Computed values

HSE06 run on GeInO3 [P-31m, No. 162], Al at the Ge position (Al_Ge), 1 in every 6 substituted finished: calculated energy gap between occupied and unoccupied states = 1.321 eV, M_tot per cell = 1 μB, largest local magnetic moment (spin contribution) = 0.239 μB
PBEsol run on Li2Mn2Se6Ti [P-31m, No. 162] finished: magnetic moment = 0.38 μB per atom